We ran r2SCAN+rVV10 on Br8In2KNa (I-4m2) and found that its avg. Bader charge (K) is 0.85 e, its avg. Bader charge (Na) is 0.91 e, its avg. Bader charge (In) is 1.47 e and its avg. Bader charge (Br) is -0.59 e.
When Sn-119 Mossbauer data on Bi2Pd9Sn (P4/mmm) is calculated with DFT-r2SCAN, the Sn Mössbauer isomer shift with respect to CaSnO3 or SnO2 is 1.66 mm/s, the quadrupole splitting ΔE_Q of Sn is 0.16 mm/s, the electric field gradient V_zz at Sn is -1.92 ×10²¹ V/m² and the Sn quadrupolar asymmetry parameter η_Q is 0.00.
We ran DFT-r2SCAN on LaNi4Pd (Cmmm) and found that its average volume of lanthanum atoms by Bader partitioning is 19.6 Å3, its average volume of nickel atoms by Bader partitioning is 12.8 Å3 and its average volume of palladium atoms by Bader partitioning is 18.5 Å3.
When YCu8Zn3 (P3m1) is calculated with DFT-r2SCAN, the occupation n_4d per Y atom is 2.6, the E_F-referenced center of mass of the occupied Y 4d partial DOS is -2.89 eV, the occupation n_3d per Cu atom is 9.8, the E_F-referenced center of mass of the occupied Cu 3d partial DOS is -3.31 eV, the occupation n_3d per Zn atom is 10 and the E_F-referenced center of mass of the occupied Zn 3d partial DOS is -7.51 eV.